Calculated properties

r²SCAN + SOC + a Boltzmann size-effect model run on A15 Mo3Al (Pm-3n), averaged over orientations, single crystal with fully diffuse surfaces (remark: not checked against measurements; its bulk resistivity comes from a calculation that missed its lab check) finished: electrical resistivity as a 5 nm thin film at 295 K = 35.7 μΩ-cm, electrical resistivity as a 10 nm thin film at 295 K = 28.5 μΩ-cm, electrical resistivity as a 20 nm thin film at 295 K = 24.9 μΩ-cm, electrical resistivity as a 50 nm thin film at 295 K = 22.8 μΩ-cm
r²SCAN + a Boltzmann size-effect model run on anti-rutile dititanium nitride, single-crystalline, specularity parameter p = 0, average over crystal orientations (remark: not checked against measurements; its bulk resistivity comes from a calculation that missed its lab check) finished: electrical resistivity as a 5 nm thin film at 295 K = 45.9 μΩ-cm, electrical resistivity as a 10 nm thin film at 295 K = 37.4 μΩ-cm, electrical resistivity as a 20 nm thin film at 295 K = 33.1 μΩ-cm, electrical resistivity as a 50 nm thin film at 295 K = 30.7 μΩ-cm
r²SCAN + a Boltzmann size-effect model run on rocksalt zirconium monophosphide, single-crystalline, specularity parameter p = 0, average over crystal orientations (remark: not checked against measurements; its bulk resistivity comes from a calculation that missed its lab check) finished: electrical resistivity as a 5 nm thin film at 295 K = 37.2 μΩ-cm, electrical resistivity as a 10 nm thin film at 295 K = 32.2 μΩ-cm, electrical resistivity as a 20 nm thin film at 295 K = 29.8 μΩ-cm, electrical resistivity as a 50 nm thin film at 295 K = 28.5 μΩ-cm
r²SCAN + a Boltzmann size-effect model run on Rh3Nb (#194), single-crystalline, specularity parameter p = 0, average over crystal orientations (remark: not checked against measurements; its bulk resistivity comes from a calculation that missed its lab check) finished: electrical resistivity as a 5 nm thin film at 295 K = 20.5 μΩ-cm, electrical resistivity as a 10 nm thin film at 295 K = 15.7 μΩ-cm, electrical resistivity as a 20 nm thin film at 295 K = 13.2 μΩ-cm, electrical resistivity as a 50 nm thin film at 295 K = 11.7 μΩ-cm
r²SCAN + a Boltzmann size-effect model run on D022 VNi3 (I4/mmm), (001) top surface, current in that plane and perpendicular to [100], single crystal with fully diffuse surfaces (remark: not checked against measurements; its bulk resistivity comes from a calculation that missed its lab check) finished: electrical resistivity as a 5 nm thin film at 295 K = 25.7 μΩ-cm, electrical resistivity as a 10 nm thin film at 295 K = 20.1 μΩ-cm, electrical resistivity as a 20 nm thin film at 295 K = 16.9 μΩ-cm
r²SCAN + a Boltzmann size-effect model run on hexagonal pentatitanium trisilicide, (11-20)-oriented single crystal, current direction [0001], completely diffuse boundary scattering at the surfaces (remark: not checked against measurements; its bulk resistivity comes from a calculation that missed its lab check) finished: electrical resistivity as a 5 nm thin film at 295 K = 37.0 μΩ-cm, electrical resistivity as a 10 nm thin film at 295 K = 33.7 μΩ-cm, electrical resistivity as a 20 nm thin film at 295 K = 31.9 μΩ-cm
r²SCAN + SOC + a Boltzmann size-effect model run on antifluorite Rh2As, single-crystalline, specularity parameter p = 0, average over crystal orientations (remark: not checked against measurements; its bulk resistivity comes from a calculation that missed its lab check) finished: electrical resistivity as a 5 nm thin film at 295 K = 13.4 μΩ-cm, electrical resistivity as a 10 nm thin film at 295 K = 9.29 μΩ-cm, electrical resistivity as a 20 nm thin film at 295 K = 6.98 μΩ-cm, electrical resistivity as a 50 nm thin film at 295 K = 5.48 μΩ-cm
r²SCAN + a Boltzmann size-effect model run on LiAg2Al (Fm-3m), (001) top surface, current in that plane and perpendicular to [110], single crystal with fully diffuse surfaces (remark: not checked against measurements; its bulk resistivity comes from a calculation that missed its lab check) finished: electrical resistivity as a 5 nm thin film at 295 K = 12.9 μΩ-cm, electrical resistivity as a 10 nm thin film at 295 K = 9.13 μΩ-cm, electrical resistivity as a 20 nm thin film at 295 K = 6.98 μΩ-cm
r²SCAN + a Boltzmann size-effect model run on Pt2Al3 (P-3m1), (10-11) top surface, current along [-12-10], single crystal with fully diffuse surfaces (remark: not checked against measurements; its bulk resistivity comes from a calculation that missed its lab check) finished: electrical resistivity as a 5 nm thin film at 295 K = 16.1 μΩ-cm, electrical resistivity as a 10 nm thin film at 295 K = 11.2 μΩ-cm, electrical resistivity as a 20 nm thin film at 295 K = 8.30 μΩ-cm
r²SCAN + a Boltzmann size-effect model run on CaCu5-type Cu5Sr, (10-11)-oriented single crystal, current in the (10-11) plane at 90° to [-12-10], completely diffuse boundary scattering at the surfaces (remark: not checked against measurements; its bulk resistivity comes from a calculation that missed its lab check) finished: electrical resistivity as a 5 nm thin film at 295 K = 28.4 μΩ-cm, electrical resistivity as a 10 nm thin film at 295 K = 19.5 μΩ-cm, electrical resistivity as a 20 nm thin film at 295 K = 14.8 μΩ-cm
PBEsol + a Boltzmann size-effect model run on η2-AlCu, single-crystalline, specularity parameter p = 0, average over crystal orientations (remark: not checked against measurements; its bulk resistivity comes from a calculation that missed its lab check) finished: electrical resistivity as a 5 nm thin film at 295 K = 15.7 μΩ-cm, electrical resistivity as a 10 nm thin film at 295 K = 10.7 μΩ-cm, electrical resistivity as a 20 nm thin film at 295 K = 7.81 μΩ-cm, electrical resistivity as a 50 nm thin film at 295 K = 5.94 μΩ-cm
r²SCAN + a Boltzmann size-effect model run on Al3Cu2 (#164), (10-10)-oriented single crystal, current direction [-12-10], completely diffuse boundary scattering at the surfaces (remark: not checked against measurements; its bulk resistivity comes from a calculation that missed its lab check) finished: electrical resistivity as a 5 nm thin film at 295 K = 19.0 μΩ-cm, electrical resistivity as a 10 nm thin film at 295 K = 12.9 μΩ-cm, electrical resistivity as a 20 nm thin film at 295 K = 9.49 μΩ-cm
r²SCAN + a Boltzmann size-effect model run on Cu3Au-type Rh3Hf, (001)-oriented single crystal, current in the (001) plane at 90° to [100], completely diffuse boundary scattering at the surfaces (remark: not checked against measurements; its bulk resistivity comes from a calculation that missed its lab check) finished: electrical resistivity as a 5 nm thin film at 295 K = 17.7 μΩ-cm, electrical resistivity as a 10 nm thin film at 295 K = 14.5 μΩ-cm, electrical resistivity as a 20 nm thin film at 295 K = 12.8 μΩ-cm
r²SCAN + a Boltzmann size-effect model run on C54 titanium disilicide, (001)-oriented top face, current lying in the (001) plane and normal to [110], single-crystalline, specularity p = 0, setting with a < b < c (remark: not checked against measurements; its bulk resistivity comes from a calculation that missed its lab check) finished: electrical resistivity as a 5 nm thin film at 295 K = 18.0 μΩ-cm, electrical resistivity as a 10 nm thin film at 295 K = 14.6 μΩ-cm, electrical resistivity as a 20 nm thin film at 295 K = 12.6 μΩ-cm
r²SCAN + a Boltzmann size-effect model run on rock-salt YS (Fm-3m), (110) top surface, current along [1-10], single crystal with fully diffuse surfaces (remark: not checked against measurements; its bulk resistivity comes from a calculation that missed its lab check) finished: electrical resistivity as a 5 nm thin film at 295 K = 36.4 μΩ-cm, electrical resistivity as a 10 nm thin film at 295 K = 29.5 μΩ-cm, electrical resistivity as a 20 nm thin film at 295 K = 26.3 μΩ-cm
r²SCAN + a Boltzmann size-effect model run on 211 MAX phase vanadium aluminium carbide, (10-11)-oriented single crystal, current direction [-12-10], completely diffuse boundary scattering at the surfaces (remark: not checked against measurements; its bulk resistivity comes from a calculation that missed its lab check) finished: electrical resistivity as a 5 nm thin film at 295 K = 22.5 μΩ-cm, electrical resistivity as a 10 nm thin film at 295 K = 18.4 μΩ-cm, electrical resistivity as a 20 nm thin film at 295 K = 16.1 μΩ-cm